Simulation summary

ωB97M-V//ωB97X-D3(BJ) predicts that the gas-phase dissociation SnH3Et⁻ → SnH3 + C2H5⁻ (remark: not checked against measurements; the ion is at best metastable) has an E$_{diss}$ at 0 K of 2.37 eV.